Calculated properties

[DFT-PBEsol] CrAs2 [C2/m]: unit-cell edge length a = 8.804 Å, cell length b = 3.173 Å, c-axis length = 7.323 Å, D_calc = 7.556 g/cc, ⟨dNN⟩ = 2.454 Å, lattice angle β of the conventional cell = 119.8 deg
[DFT (r2SCAN)] VRhNiZn [P4mm], (110) surface, 3.8 Å film: surface energy γ = 2.17 J/m^2